Formula, Case, Method, Remark, Result
"hydrogenated amorphous silicon, with 10% H (modelled as H12Si108)", "reaction Si-Si + NH3 → Si-NH2 + H-Si of one molecule with one Si-Si bond, at one 2.49 Å bond picked for a low transition state, with the attacked Si bonded to 4 Si, and the leaving Si to 4 Si at angles of 82°, 111° and 132° to the bond", PBE0-D3(BJ) on r2SCAN+rVV10 geometries, "barely checked against measurements; a learned potential made the glass; probably about 0.2 eV too low, to judge by coupled cluster on molecules; the highest of 2 saddles", E_act with respect to the molecule's most favorable state next to the bond 0.58 eV
"clean Si(001)-2×1, strained by −3.0% in its plane, with its top layer of Sb", "reaction 2 Sb (top layer) → Sb2(g) + a dimer vacancy (desorption of a group V dimer) at the two atoms of one dimer (bare Sb and bare Sb), slab model with a 2.22 nm² lateral cell", RPBE//r2SCAN+rVV10, not checked against measurements; for the first to leave a perfect terrace, reaction barrier 2.20 eV; reverse activation energy from the adsorbed products 0.34 eV; overall kinetic barrier for reaction and desorption (largest cumulative climb between any state and a later one) 2.20 eV
(100) silicon with a 2×1 dimer reconstruction and every dimer atom singly H-terminated, "etch step (*Si)2(*SiH)SiH + H(g) → (*Si)2SiH2 + *SiH• (H• breaking the Si-Si dimer bond; biaxially strained by -2%), simulation box with 1.14 nm² in-plane area", r2SCAN+rVV10, "this method missed its lab check on barriers; for an etchant aimed at that atom, though a free one may go elsewhere; no saddle was found; semilocal DFT tends to lower or remove radicals' barriers", barrier height above the first point on the reaction path 0.00 eV
otherwise H-covered Si(001)-2×1 with unrebonded SB steps, "reaction Br* + H* → HBr(g) (recombinative desorption) at two neighbouring atoms of a step's edge (Si-Br and Ge-H), 4.73 nm² cell", r2SCAN+rVV10, "this method missed its lab check on barriers; a spin crossing wasn't calculated; a state with two lone dangling bonds may have a lower, spin-polarized form; its electronic state is in doubt; no saddle was found", reaction barrier 2.88 eV
"hydroxylated m-ZrO2(-111), bridging OH coverage 4.5 nm⁻²", "reaction O-H* + Hf(NMe2)4 → O-Hf(NMe2)3* + HNMe2 (Hf(NMe2)4 = tetrakis(dimethylamido)hafnium), 1.33 nm² of surface per supercell", ωB97M-V//r2SCAN+rVV10, r2SCAN+rVV10 missed its lab check on barriers; includes a rearrangement of the surface, reaction barrier from the adsorbed state 0.62 eV
hydroxylated monoclinic HfO2(-111) with 2.3 terminal and 2.3 bridging OH/nm², "reaction O-H* + (O)2Hf(NEtMe)2* → (O)3Hf(NEtMe)* + HNEtMe (later ligand exchange; following O-H* + Hf(NEtMe)4 → O-Hf(NEtMe)3* + HNEtMe and then O-H* + O-Hf(NEtMe)3* → (O)2Hf(NEtMe)2* + HNEtMe; the grafted Hf is bonded to three O of the surface), slab model with a 1.31 nm² lateral cell", r2SCAN+rVV10, this method missed its lab check on barriers; a lower path may exist, reaction barrier 1.18 eV; reverse activation energy from the adsorbed products 0.47 eV; overall kinetic barrier for reaction and desorption (largest cumulative climb between any state and a later one) 2.48 eV
"methylated amorphous SiO2 (a model of SiOCH), with 2.8 Si-CH3 and 1.4 OH per nm²", "reaction O-H* + MoCl5 → O-MoCl4* + HCl at a full inhibitor layer of bis(dimethylamino)dimethylsilane (bound by SiMe2(NMe2)2 + H* → SiC4H12N* + C2H7N; 0.7 per nm²), 1.45 nm² cell", optB88-vdW//r2SCAN+rVV10, "not checked against measurements; its electronic state is in doubt; one patch of a glass that a learned potential made; the adsorbed precursor is ionized, so this holds only at about one per cell; the slab may have a lower form", reaction barrier from the adsorbed state 2.37 eV
(0001) face of beta-Si3N4 carrying 6.0 NH2 and 6.0 NH groups per square nanometer, "etch step (*N)2(*NH)Si(OH) + HCOOH(g) → (*N)(*NH)Si(OCHO)(OH) + *NH (HCOOH breaking the Si-N back bond (to *N)), simulation box with 1.50 nm² in-plane area", RPBE//r2SCAN+rVV10, r2SCAN+rVV10 missed its lab check on barriers; a higher saddle may lie on the way, activation energy E_a with respect to the adsorbed reactant state 2.10 eV; E(TS) − E(separated reactants) 1.97 eV; reverse barrier height (from an intermediate state) 0.22 eV; overall barrier height (largest energy of any state relative to any preceding state) 2.29 eV